Within DFT-PBE, ordered HfSn<sub>0.5</sub>Ge<sub>0.5</sub>O<sub>4</sub> (Pm, No. 6) (remark: doubtful: the cell and its end members may not have kept one structure) is found to have an energy of mixing from HfSnO4 and HfGeO4 in the P21/m structure of 45.16 meV/atom.